Calculated properties

Calculations on an In atom (bonded to 6 O; 2.85 Å from the defect) at interstitial H (charge +1; as a hydroxyl; nearest metals Ga at 2.3 Å, In at 2.5 Å, In at 2.8 Å, In at 3.1 Å and Zn at 3.2 Å) in non-crystalline InGaZnO₄ formed by cooling at 3 kelvin per picosecond with HSE06 on r2SCAN geometries (remark: such values missed their lab check, which had only other elements; a learned potential made the glass) yield a ¹¹⁵In nuclear quadrupole coupling constant (C_Q) of 194 MHz.